DFT results

Task: estimate the r2SCAN result for Rb<sub>2</sub>SrPa<sub>2</sub>O<sub>7</sub> (#139).
Answer: m<sub>e</sub>* 21.00 m₀